Relaxed structures from a DFT study of the etch step (*N)2(*NH)SiCl + HCl(g) → (*N)(*NH)SiCl2 + *NH (HCl breaking the Si-N back bond (to *N)) on β-Si3N4(0001) with 6.0 NH2 and 6.0 NH per nm²

They can include metastable forms, forms that only their symmetry keeps from distorting, and reference structures, such as a clean host or a free molecule. Many lattices were held, and may come from another functional. Learned potentials proposed many of the starting structures, and made any amorphous part.

A slab (2 Cl, 44 H, 68 N and 45 Si atoms), relaxed in r2SCAN+rVV10 with the first 60 atoms held:
159
Lattice="13.1581 0 0 -6.5791 11.3953 0 0 0 25" pbc="T T F"
H 10.907 0.976 6
H 6.859 1.361 6
H 1.971 1.461 6
H 4.328 4.775 6
H 0.28 5.159 6
H 8.55 5.26 6
H -2.251 8.573 6
H 6.859 8.958 6
H 1.971 9.058 6
H 4.546 1.866 6.36
H -0.657 2.727 6.36
H 9.269 3.005 6.359
H -2.033 5.664 6.36
H 5.922 6.525 6.36
H 2.689 6.803 6.359
H 4.546 9.463 6.36
H -0.657 10.323 6.36
H -3.89 10.602 6.359
N 8.772 0 7.197
Si 10.487 0.212 7.197
Si 7.731 1.379 7.197
Si 1.52 2.207 7.197
N -0.203 2.392 7.197
N 4.609 2.426 7.197
N 8.752 2.779 7.197
N 2.193 3.798 7.197
Si 3.908 4.011 7.197
Si 1.152 5.177 7.197
Si 8.099 6.006 7.197
N -1.97 6.225 7.197
N 6.376 6.191 7.197
N 2.173 6.577 7.197
N -4.386 7.597 7.197
Si -2.672 7.809 7.197
Si 7.731 8.975 7.197
Si 1.52 9.804 7.197
N -0.203 9.989 7.197
N 4.609 10.023 7.197
N -4.406 10.375 7.197
N 4.386 0 8.649
N 10.985 1.02 8.649
N 1.97 1.372 8.649
N 6.783 1.406 8.649
Si 5.059 1.591 8.649
Si -1.152 2.42 8.649
Si 9.251 3.586 8.649
N -2.193 3.799 8.649
N 4.406 4.818 8.649
N 0.203 5.205 8.649
N 8.549 5.171 8.649
Si -1.52 5.389 8.649
Si 5.427 6.218 8.649
Si 2.672 7.384 8.649
N 4.386 7.597 8.649
N -2.173 8.617 8.649
N 1.97 8.969 8.649
N 6.782 9.003 8.649
Si 5.059 9.188 8.649
Si -1.152 10.017 8.649
Si -3.908 11.183 8.649
Si 10.495 0.2 10.105
Si 7.74 1.394 10.102
Si 1.508 2.215 10.095
N -0.217 2.39 10.096
N 4.616 2.416 10.094
N 8.763 2.792 10.095
N 2.192 3.804 10.121
Si 3.913 4.002 10.099
Si 1.157 5.193 10.101
Si 8.09 6.007 10.102
N -1.96 6.214 10.091
N 6.364 6.186 10.09
N 2.183 6.592 10.095
N -4.383 7.598 10.122
Si -2.665 7.798 10.104
Si 7.734 8.981 10.106
Si 1.502 9.807 10.091
N -0.221 9.992 10.097
N 4.612 10.006 10.101
N -4.407 10.393 10.096
N 2.191 11.393 10.13
N 4.408 4.805 11.55
Si 2.684 7.396 11.548
N 4.378 0.009 11.645
N 10.981 1.009 11.555
N 1.969 1.395 11.561
N 6.798 1.423 11.558
Si 5.078 1.59 11.551
Si -1.17 2.408 11.553
Si 9.251 3.608 11.558
N -2.187 3.805 11.642
N 0.22 5.242 11.557
N 8.533 5.174 11.552
Si -1.505 5.397 11.557
Si 5.428 6.203 11.553
N 4.393 7.59 11.639
N -2.168 8.601 11.558
N 1.942 8.964 11.554
N 6.792 8.99 11.555
Si 5.08 9.181 11.565
Si -1.183 10.008 11.551
Si -3.921 11.198 11.556
N -0.157 2.435 12.935
N 4.574 2.463 12.932
N 8.761 2.738 12.943
N 6.422 6.196 12.94
N -2.007 6.268 12.929
Si 1.518 9.868 12.949
N 4.542 10.047 12.927
N -0.173 10.053 12.94
N -4.454 10.332 12.912
Si 10.495 0.236 13.039
Si 7.73 1.388 13.023
Si 1.524 2.264 12.978
Si 3.909 4.032 13.015
Si 1.138 5.184 13.023
Si 8.123 6.003 13.023
N 2.2 6.546 12.966
Si -2.693 7.832 13.036
Si 7.71 8.956 13.036
N 2.199 3.828 13.134
N 8.774 0.013 13.169
N 8.765 7.594 13.154
H 9.513 2.682 13.635
H -0.51 3.092 13.633
H -2.393 5.64 13.635
H 3.014 6.37 13.57
H 6.08 6.876 13.621
H -0.474 10.802 13.57
H 4.316 1.843 13.693
H 4.538 9.536 13.81
H -3.953 10.576 13.757
H 1.867 7.881 14.142
N 10.918 1.14 14.435
N 6.739 1.293 14.438
N 4.31 4.93 14.425
N 0.156 5.102 14.427
N 8.699 5.193 14.426
N 1.828 8.881 14.442
H 11.908 1.33 14.532
N -2.217 8.601 14.49
N 6.778 8.86 14.461
H -1.388 9.171 14.517
H 6.146 2.086 14.641
H 8.404 4.248 14.621
H 5.277 5.167 14.598
H -0.52 5.831 14.61
Cl 2.034 1.353 14.8
H 6.142 9.552 14.838
H 2.703 9.14 15.031
H -2.923 8.909 15.141
H 1.04 8.981 15.079
H 7.169 8.318 15.219
H 10.616 0.631 15.267
H 7.264 1.03 15.265
H 3.835 4.644 15.271
H 0.614 4.788 15.273
H 8.764 5.752 15.266
Cl 4.066 9.69 16.199

A slab (1 Cl, 43 H, 68 N and 45 Si atoms), relaxed in r2SCAN+rVV10 with the first 60 atoms held:
157
Lattice="13.1581 0 0 -6.5791 11.3953 0 0 0 25" pbc="T T F"
H 10.907 0.976 6
H 6.859 1.361 6
H 1.971 1.461 6
H 4.328 4.775 6
H 0.28 5.159 6
H 8.55 5.26 6
H -2.251 8.573 6
H 6.859 8.958 6
H 1.971 9.058 6
H 4.546 1.866 6.36
H -0.657 2.727 6.36
H 9.269 3.005 6.359
H -2.033 5.664 6.36
H 5.922 6.525 6.36
H 2.689 6.803 6.359
H 4.546 9.463 6.36
H -0.657 10.323 6.36
H -3.89 10.602 6.359
N 8.772 0 7.197
Si 10.487 0.212 7.197
Si 7.731 1.379 7.197
Si 1.52 2.207 7.197
N -0.203 2.392 7.197
N 4.609 2.426 7.197
N 8.752 2.779 7.197
N 2.193 3.798 7.197
Si 3.908 4.011 7.197
Si 1.152 5.177 7.197
Si 8.099 6.006 7.197
N -1.97 6.225 7.197
N 6.376 6.191 7.197
N 2.173 6.577 7.197
N -4.386 7.597 7.197
Si -2.672 7.809 7.197
Si 7.731 8.975 7.197
Si 1.52 9.804 7.197
N -0.203 9.989 7.197
N 4.609 10.023 7.197
N -4.406 10.375 7.197
N 4.386 0 8.649
N 10.985 1.02 8.649
N 1.97 1.372 8.649
N 6.783 1.406 8.649
Si 5.059 1.591 8.649
Si -1.152 2.42 8.649
Si 9.251 3.586 8.649
N -2.193 3.799 8.649
N 4.406 4.818 8.649
N 0.203 5.205 8.649
N 8.549 5.171 8.649
Si -1.52 5.389 8.649
Si 5.427 6.218 8.649
Si 2.672 7.384 8.649
N 4.386 7.597 8.649
N -2.173 8.617 8.649
N 1.97 8.969 8.649
N 6.782 9.003 8.649
Si 5.059 9.188 8.649
Si -1.152 10.017 8.649
Si -3.908 11.183 8.649
N 8.772 0 10.131
Si 10.492 0.198 10.102
Si 7.74 1.39 10.101
Si 1.509 2.213 10.096
N -0.217 2.387 10.097
N 4.615 2.414 10.095
N 8.76 2.792 10.094
N 2.193 3.801 10.123
Si 3.914 4.002 10.1
Si 1.159 5.193 10.1
Si 8.086 6.007 10.102
N -1.964 6.211 10.091
N 6.361 6.189 10.093
N 2.181 6.592 10.095
N -4.385 7.597 10.126
Si -2.664 7.798 10.105
Si 7.736 8.982 10.1
Si 1.503 9.805 10.102
N -0.222 9.99 10.097
N 4.617 10.01 10.094
N -4.404 10.392 10.095
N 6.791 8.998 11.548
N 10.99 1 11.557
N 1.966 1.386 11.561
N 6.796 1.418 11.554
Si 5.077 1.587 11.552
Si -1.17 2.406 11.554
Si 9.245 3.606 11.556
N -2.192 3.797 11.646
N 4.41 4.804 11.552
N 0.214 5.218 11.55
N 8.531 5.176 11.554
Si -1.507 5.389 11.553
Si 5.42 6.207 11.556
Si 2.668 7.404 11.555
N 4.386 7.595 11.646
N -2.172 8.599 11.56
N 1.951 8.975 11.555
Si 5.075 9.181 11.554
Si -1.168 10 11.56
Si -3.912 11.193 11.553
N 4.385 0.003 11.652
N -0.163 2.416 12.945
N 4.566 2.465 12.929
N 8.752 2.728 12.936
N 6.421 6.206 12.941
N -2.009 6.259 12.925
N 2.166 6.535 12.938
N -0.158 10.026 12.939
N 4.561 10.047 12.934
N -4.438 10.322 12.912
Si 10.478 0.223 13.022
Si 7.728 1.366 13.015
Si 1.522 2.256 12.976
Si 3.9 4.036 13.016
Si 1.133 5.18 13.016
Si 8.12 6.005 13.024
Si -2.686 7.824 13.039
Si 7.713 8.953 13.017
Si 1.537 9.807 13.019
N 2.191 3.816 13.144
N 8.771 0.001 13.182
N 8.766 7.597 13.176
H 9.504 2.694 13.625
H -0.505 3.091 13.631
H -2.381 5.631 13.638
H 2.913 6.498 13.633
H 6.081 6.884 13.626
H 4.162 9.413 13.627
H -0.492 10.716 13.612
H 4.317 1.844 13.691
H -3.882 10.523 13.733
N 10.922 1.119 14.43
N 6.73 1.308 14.432
N 4.318 4.917 14.435
N 0.145 5.082 14.425
N 8.688 5.181 14.426
N 6.721 8.89 14.426
N 2.095 8.974 14.426
N -2.192 8.566 14.499
H 11.908 1.286 14.586
H 6.148 2.116 14.614
H 8.374 4.238 14.605
H 5.292 5.137 14.591
H -0.5 5.838 14.613
H 1.758 8.031 14.565
H -1.281 8.992 14.574
H 6.086 9.661 14.581
Cl 2.025 1.333 14.809
H -2.864 8.948 15.144
H 10.471 0.801 15.279
H 7.24 1.047 15.266
H 3.861 4.602 15.281
H 0.627 4.785 15.263
H 8.74 5.736 15.269
H 7.21 8.642 15.277
H 2.027 9.515 15.279

A slab (2 Cl, 44 H, 68 N and 45 Si atoms), relaxed in r2SCAN+rVV10 with the first 60 atoms held:
159
Lattice="13.1581 0 0 -6.5791 11.3953 0 0 0 25" pbc="T T F"
H 10.907 0.976 6
H 6.859 1.361 6
H 1.971 1.461 6
H 4.328 4.775 6
H 0.28 5.159 6
H 8.55 5.26 6
H -2.251 8.573 6
H 6.859 8.958 6
H 1.971 9.058 6
H 4.546 1.866 6.36
H -0.657 2.727 6.36
H 9.269 3.005 6.359
H -2.033 5.664 6.36
H 5.922 6.525 6.36
H 2.689 6.803 6.359
H 4.546 9.463 6.36
H -0.657 10.323 6.36
H -3.89 10.602 6.359
N 8.772 0 7.197
Si 10.487 0.212 7.197
Si 7.731 1.379 7.197
Si 1.52 2.207 7.197
N -0.203 2.392 7.197
N 4.609 2.426 7.197
N 8.752 2.779 7.197
N 2.193 3.798 7.197
Si 3.908 4.011 7.197
Si 1.152 5.177 7.197
Si 8.099 6.006 7.197
N -1.97 6.225 7.197
N 6.376 6.191 7.197
N 2.173 6.577 7.197
N -4.386 7.597 7.197
Si -2.672 7.809 7.197
Si 7.731 8.975 7.197
Si 1.52 9.804 7.197
N -0.203 9.989 7.197
N 4.609 10.023 7.197
N -4.406 10.375 7.197
N 4.386 0 8.649
N 10.985 1.02 8.649
N 1.97 1.372 8.649
N 6.783 1.406 8.649
Si 5.059 1.591 8.649
Si -1.152 2.42 8.649
Si 9.251 3.586 8.649
N -2.193 3.799 8.649
N 4.406 4.818 8.649
N 0.203 5.205 8.649
N 8.549 5.171 8.649
Si -1.52 5.389 8.649
Si 5.427 6.218 8.649
Si 2.672 7.384 8.649
N 4.386 7.597 8.649
N -2.173 8.617 8.649
N 1.97 8.969 8.649
N 6.782 9.003 8.649
Si 5.059 9.188 8.649
Si -1.152 10.017 8.649
Si -3.908 11.183 8.649
Si 10.494 0.199 10.102
Si 7.742 1.389 10.101
Si 1.508 2.212 10.096
N -0.218 2.384 10.097
N 4.619 2.415 10.097
N 8.762 2.79 10.092
N 2.193 3.799 10.121
Si 3.914 4.002 10.107
Si 1.157 5.189 10.101
Si 8.086 6.005 10.106
N -1.964 6.208 10.094
N 6.36 6.194 10.101
N 2.177 6.591 10.092
N -4.386 7.6 10.131
Si -2.661 7.795 10.104
Si 7.74 8.986 10.091
Si 1.506 9.805 10.101
N -0.218 9.987 10.093
N 4.617 10.008 10.095
N -4.402 10.392 10.091
N 2.196 11.394 10.127
Si 5.061 9.172 11.549
Si -3.894 11.201 11.543
N 4.397 0.003 11.636
N 11.003 0.984 11.563
N 1.96 1.375 11.558
N 6.805 1.412 11.555
Si 5.088 1.59 11.554
Si -1.166 2.4 11.557
Si 9.247 3.602 11.554
N 10.968 3.791 11.643
N 4.404 4.803 11.562
N 0.212 5.217 11.55
N 8.543 5.178 11.554
Si -1.507 5.382 11.558
Si 5.414 6.203 11.567
Si 2.658 7.396 11.556
N 4.376 7.592 11.641
N -2.162 8.594 11.558
N 1.951 8.974 11.555
N 6.788 9.019 11.55
Si -1.161 10.001 11.555
N -0.16 2.409 12.944
N 4.58 2.463 12.93
N 8.766 2.713 12.927
N -2.012 6.242 12.942
N 6.43 6.229 12.931
N 2.161 6.529 12.939
Si 7.789 8.946 12.944
N -0.163 10.013 12.94
N -4.373 10.308 12.905
Si 10.478 0.219 13.03
Si 7.733 1.359 13.021
Si 1.526 2.244 12.981
Si 3.908 4.03 13.039
Si 1.136 5.166 13.016
Si 8.118 5.985 13.038
Si -2.666 7.816 13.03
Si 1.527 9.799 13.022
N 4.559 10.016 12.963
N 2.194 3.804 13.13
N -4.38 7.586 13.171
N 2.197 11.384 13.175
H 9.51 2.693 13.625
H -0.493 3.094 13.627
H -2.438 5.62 13.634
H 2.92 6.474 13.622
H 4.011 9.392 13.57
H -3.658 10.312 13.632
H -0.518 10.67 13.635
H 4.394 1.852 13.718
H 6.006 6.529 13.81
H 5.913 9.676 14.146
N 10.929 1.107 14.431
N 6.744 1.306 14.437
N 0.15 5.049 14.421
N 8.693 5.168 14.435
N -2.251 8.714 14.441
N 2.111 8.977 14.417
N 6.799 9.212 14.445
H 8.386 4.207 14.517
N 4.259 4.887 14.469
H 11.903 1.324 14.587
H -0.526 5.775 14.612
H 1.83 8.02 14.577
H -1.272 8.902 14.607
H 6.207 2.133 14.664
Cl 2.011 1.302 14.796
H 5.157 5.182 14.836
H 6.583 8.345 15.05
H 7.303 9.869 15.04
H 3.619 4.732 15.236
H 10.469 0.831 15.289
H 7.231 0.977 15.262
H 0.619 4.739 15.263
H 8.394 5.675 15.269
H -2.706 8.384 15.284
H 2.115 9.514 15.274
Cl 6.318 6.837 16.177
